DFT results

At the HSE06-D3(BJ)//r²SCAN+rVV10 level, the reaction Cl* + H* → HCl(g) (recombinative desorption) at the two atoms of one dimer (Si-Cl and Si-H) on otherwise H-covered Si(001)-(2×1) with an in-plane strain of −1.5% (2.29 nm² slab cell) (remark: r2SCAN+rVV10 missed its lab check on barriers; the saddle may be that of another motion) shows an activation barrier of 2.72 eV, a reverse barrier (from the adsorbed products) of 0.01 eV and an overall barrier (largest rise from any state to a later one, desorption included) of 3.03 eV.

According to PBEsol + Boltzmann transport with a constant mean free path, SrTl2 [P63/mmc] (r2SCAN structure) (remark: not checked against measurements) has a transverse orbital magnetoresistance Δρ/ρ (averaged over three axes, with field times mean free path at 100 T nm) of 3.9 %, a transverse orbital magnetoresistance Δρ/ρ (averaged over three axes, with field times mean free path at 1000 T nm) of 110 %, a longitudinal orbital magnetoresistance Δρ/ρ (averaged over three axes, with field times mean free path at 100 T nm) of 1.6 % and a longitudinal orbital magnetoresistance Δρ/ρ (averaged over three axes, with field times mean free path at 1000 T nm) of 22 %.

According to DD-RSH-CAM, an interstitial Li atom in sinoite (disilicon dinitride oxide) (remark: a lower state may be missing; the carriers may be the host's own; a further charge may be stable; this method missed its lab check) has an only stable charge of 1 e.

At the hybrid DFT (HSE06) level, an interstitial N atom in magnesium aluminium oxide spinel (remark: a lower state may be missing; this method missed its lab check on levels) shows an emission width at 300 K (hole capture at charge -1) of 0.95 eV.

At the PBE0-D3(BJ)//ωB97X-D3(BJ) level, the gas-phase dissociative electron attachment e⁻ + Mo(NtBu)2Br → Mo(NtBu)2⁻ + Br (remark: not checked against measurements) shows a thermochemical threshold energy at 0 K of 2.86 eV.

According to DFT (r2SCAN), a Zn atom (bonded to 4 O at 1.95 to 2.10 Å) in amorphous In-Zn-O with In:Zn = 1:5 (undefected host, quenched structure no. 1) (remark: such values missed their lab check; a learned potential made the glass) has a quadrupole coupling C_Q of ⁶⁷Zn of 29.3 MHz and a field-gradient asymmetry η of 0.39.

At the ωB97M-V//r²SCAN+rVV10 level, an inhibitor layer of aniline (bound by aniline + F* → C6H6N* + HF) on amorphous SiO2 with 4.1 × 10¹⁴ F atoms/cm² (lateral cell area: 1.45 nm²) (remark: r2SCAN+rVV10 missed its lab check on layers' densities and losses; one patch of a glass that a learned potential made; the full layer is unfavourable at 200 °C and 100 Pa; the slab has a lower form; this layer may not form) shows a saturation coverage (until sites run out or further molecules gain over 0.5 eV less than the first) of 4.1 molecules per nm².

At the r²SCAN + T-matrix and Boltzmann transport level, an As-on-B substitution in cubic boron nitride (q = +1, 1 unpaired spin, defect density 1e20 cm⁻³, without phonon-carrier scattering) (remark: this method missed its lab check on dopants that give free carriers; the defect's scattering is probably a little low; leaves out scattering by the defect's spin or reorientation) shows a lattice thermal conductivity at 300 K (free paths limited by boundaries to 20 nm) of 53.2 W/(m K), a lattice thermal conductivity at 300 K (free paths limited by boundaries to 100 nm) of 119 W/(m K) and a lattice thermal conductivity at 300 K (free paths limited by boundaries to 1000 nm) of 193 W/(m K).

According to r²SCAN with a full core hole, the mean spectrum of 8 random O atoms in a-In–Ga–Zn–O with cation ratio In:Ga:Zn = 5:1:6 (defect-free quenched configuration #3, spectral broadening 1 eV, measured ZnO peak used as the energy calibration standard) (remark: such values missed their lab check; a learned potential made the glass) has an onset of the O K-edge absorption (where the cross-section reaches 0.25 Mb) of 531.71 eV, a centroid of the O K-edge absorption (over 528 to 548 eV) of 538.47 eV and a peak energy of the O K-edge absorption (the only peak) of 533.8 eV.

At the hybrid DFT (HSE06) level, the oxygen monovacancy in the near-interface region of nitrogen-incorporated SiO2 on the 4H-SiC polar faces (3.0 Å into the amorphous SiO2 from interface 1, the Si face, (0001), of 4H-SiC against nitrided SiO2, at a site bonded to 2 Si, Fermi level at the VBM of 4H-SiC, against O2 molecules) (remark: one site in one model; a lower state of another sort isn't counted; not checked against measurements) shows a formation energy (charge +2) of 2.84 eV.

At the HSE06 on r²SCAN geometries level, an In atom (bonded to 5 O and 1 H; to 5 O without the defect; 2.04 Å from the defect) at interstitial H (charge -1; as H on metal; nearest metals Ga at 1.8 Å, Zn at 1.9 Å, In at 2.0 Å, Ga at 3.3 Å and Zn at 3.7 Å) in a-In–Ga–Zn–O with cation ratio In:Ga:Zn = 2:2:1 (remark: such values missed their lab check, which had only other elements; a learned potential made the glass; usually not the lowest form at this charge; the sign means little, as η is near 1) shows a quadrupole coupling C_Q of ¹¹⁵In of 214 MHz.

At the HSE06 (partly with r²SCAN force constants) + T-matrix and Boltzmann transport level, an O-on-N substitution in aluminium nitride (charge state -1, off-center O, free-carrier scattering neglected, defect concentration 1×10²⁰ cm⁻³, directionally averaged) (remark: the same calculation in r2SCAN missed its lab check on dopants that give free carriers; the defect's scattering is probably a little low) shows a lattice thermal conductivity at 300 K (free paths limited by boundaries to 20 nm) of 28.1 W/(m K), a lattice thermal conductivity at 300 K (free paths limited by boundaries to 100 nm) of 57.2 W/(m K) and a lattice thermal conductivity at 300 K (free paths limited by boundaries to 1000 nm) of 86.1 W/(m K).

According to PBEsol + Landauer transport, the asymmetric 60° grain boundary (-9 3 4)/(-5 -1 20) in C11b MoSi2 (remark: the same calculation in r2SCAN missed its lab check on pure metals' clean boundaries; a lower structure may exist; sensitive to the cell, as the crystal has few channels; a form of nearly equal energy has another resistance) has a specific resistance of 18.5 fΩ m², a mean electron reflection probability (incident from the (-9 3 4) grain) of 69.6 %, a mean electron reflection probability (incident from the (-5 -1 20) grain) of 75.0 % and a Landauer conductance per area of 0.03920 ×10¹⁵ S/m².

At the DFT (r2SCAN) level, an interstitial Ge atom in nickel disilicide [Fm-3m] (remark: not checked against measurements; the real crystal may never be dilute in its defects) shows a formation energy relative to that of Ge's most stable site (extreme Ni-rich limit, where a native defect costs no energy) of 5.16 eV, a formation energy relative to that of Ge's most stable site (extreme Si-rich limit, where a native defect costs no energy) of 4.41 eV and a formation energy relative to that of Ge's most stable site (chemical potentials midway between their two extremes) of 4.79 eV.

At the r²SCAN + T-matrix and Boltzmann transport level, an As-on-Zn substitution in zinc monoxide (defect charge +1, concentration 1e20 cm⁻³, carrier-phonon scattering not included) (remark: this method missed its lab check on dopants that give free carriers; the defect's scattering is probably a little low) shows a mean phonon-defect scattering rate from the force-constant change alone (1.5 THz) of 28 ns⁻¹, a mean phonon-defect scattering rate from the force-constant change alone (2 THz) of 100 ns⁻¹, a mean phonon-defect scattering rate from the force-constant change alone (3 THz) of 64 ns⁻¹ and a mean phonon-defect scattering rate from the force-constant change alone (4 THz) of 68 ns⁻¹.

According to r²SCAN-D4//PBE0-D3(BJ), the gas-phase reaction MoHCl3(thf)2 → MoCl2(thf)2 + HCl (thf: tetrahydrofuran) (remark: not checked against measurements; the products need a change of spin) has an activation enthalpy at 298 K (one step) of 220.3 kJ/mol.

According to RPBE//rev-vdW-DF2, IrH(CO)2(a) → IrH(CO)(a) + CO(a) on the iridium (111) surface has an activation barrier from the adsorbed reactant of 0.33 eV.

At the r²SCAN+rVV10 on r²SCAN geometries level, cleavage fracture on a (111) plane decorated with Zn_Al substitutional defects in aluminium [Fm-3m] (zinc sheet concentration 3.63/nm², equivalent to 1 in every 4 primitive planar cells, neutral supercell, split at an interlayer distance of 2.30 Å) (remark: the same calculation in r2SCAN missed its lab check) shows a change in the relaxed work of separation per Zn atom (its segregation energy from the crystal to the new surface, negative if it embrittles) of -0.07 eV and a relative change in the relaxed work of separation (from the pure crystal's) of -1.8 %.

At the scalar-relativistic MP2 level, an isolated pair of neutral H and Ar atoms (lowest electronic state found, classical scattering by the repulsive part of the potential, by centre-of-mass energy) (remark: not checked against measurements) shows a momentum-transfer cross section (at 100 eV) of 0.794 Å², a momentum-transfer cross section (at 300 eV) of 0.326 Å², a momentum-transfer cross section (at 1000 eV) of 0.0903 Å² and a momentum-transfer cross section (at 3000 eV) of 0.0234 Å².

At the LAK ΔSCF on r²SCAN geometries level, an O atom (bonded to 3 Hf at 2.06 to 2.16 Å; 4.4 Å into the monoclinic HfO2(010) from the electrode's outer plane) in a stack of TiN(001)/monoclinic HfO2(010)/TiN(001) capacitor (remark: atoms' shifts narrowly missed their lab check; one small model of the interface; the stack has a lower, rebuilt form; the shift's zero is unsure by a few tenths of an eV) shows a core-level O 1s binding-energy shift (relative to the mean line 3 to 5.5 Å from the metal in the monoclinic HfO2(010)) of 0.11 eV.

According to transition-state theory with Eckart tunneling on PBE0-D3(BJ)//ωB97X-D3(BJ), the gas-phase reaction Ru(dmbd)(CO)2 + SiH3NHSiH3 → RuH(N(SiH3)2)(dmbd)(CO)2 (second reactant: a molecular model of an imide bridge; surface modeled: silicon nitride; dmbd: 2,3-dimethylbutadiene) (remark: not checked against measurements) has a log10 of the rate constant in cm³ molecule⁻¹ s⁻¹ (100 °C, high-pressure limit) of -24.9, a log10 of the rate constant in cm³ molecule⁻¹ s⁻¹ (200 °C, high-pressure limit) of -23.2, a log10 of the rate constant in cm³ molecule⁻¹ s⁻¹ (300 °C, high-pressure limit) of -22.0 and a log10 of the rate constant in cm³ molecule⁻¹ s⁻¹ (400 °C, high-pressure limit) of -21.1.

At the DFT (PBEsol) level, rutile TiO2 ((111) film strained 50% of the way to the lattice of WO2, space group C2/c, the ideal rutile cell's axes a ≤ b, single domain at 0 K and fixed strain) (remark: the same calculation in r2SCAN+rVV10 missed its lab check; undoped rutile TiO2 comes out much too soft) shows a permittivity between fields of ±1 MV/cm (normal to the film) of 188, a polarization induced by 1 MV/cm (normal to the film) of 16.52 μC/cm² and an energy density stored at 1 MV/cm (normal to the film) of 7.85 J/cm³.

According to DFT (PBEsol), zinc blende Zn0.67Mg0.33O with Y on 8.33% of the cation sites and compensating vacancies on 4.17% of the cation sites (stress-free, one quasi-random Zn26Mg16Y4O48 cell) (remark: not checked against measurements) has a lattice constant a of 4.584 Å.

At the DFT (LDA) level, antipolar orthorhombic Pbca ZrO2 with a magnesium cation fraction of 3.12% and a compensating oxygen-vacancy concentration of 1.56% of O sites (Zr31MgO63 SQS supercell, one configuration, matched to the polar phase's (111) plane at -2% biaxial strain, own lowest-energy orientation) (remark: not checked against measurements) shows an energy relative to the polar Pca21 film of -16.7 meV per formula unit.